pristine W(110) compared with an amorphous Si3N4 surface carrying 4.3 NH2 and 4.3 NH groups per nm², initial uptake of WCl5 after the inhibitor (dimethylamino)trimethylsilane (100 Pa; a full layer wherever it stays), precursor partial pressure 10 Pa by transition-state theory on rev-vdW-DF2//r²SCAN+rVV10 (no better than guessing on published processes) (remark: this method missed its lab check on sticking probabilities; first steps on ideal surfaces, not a film's selectivity; one patch of a glass that a learned potential made; the slab has a lower form; this approach missed its lab check on selectivity; uptake on W(110) may be too high) => log10 of the uptake selectivity for W(110) over Si3N4 (ratio of rates) at 250 °C 0.0, log10 of the uptake selectivity for W(110) over Si3N4 (ratio of rates) at 400 °C 0.0, log10 of the uptake selectivity for W(110) over Si3N4 (ratio of rates) at 550 °C 0.0